N_Si substitutional impurity at the Ti5Si3(0001)∥Si(111) interface (1.95×10¹⁴ per cm²) was studied in HSE06 (remark: another sort of site lies lower; the contact is strongly strained; a lone dopant may differ; an idealized interface; the same calculation in r2SCAN failed its lab check), where its energy relative to the main interface site (in place of Si, in the interior of Si) equals 4.18 eV, its energy relative to the main interface site (in place of Si, in the third atomic layer of Si) equals 3.41 eV, its energy relative to the main interface site (in place of Si, in the second atomic layer of Ti5Si3) equals 0.00 eV, its energy relative to the main interface site (as an interstitial, in the interface) equals -0.98 eV and its energy relative to the main interface site (in place of Si, in the interior of Ti5Si3) equals 4.00 eV.

Within r2SCAN, the Ge-for-Ga or Ge-for-In substitution at the heterointerface of In0.5Ga0.5P on (001)-oriented GaAs (1.56×10¹⁴ per cm²) is found to have an energy relative to the main interface site (in place of In, in the interior of In0.5Ga0.5P) of 0.10 eV.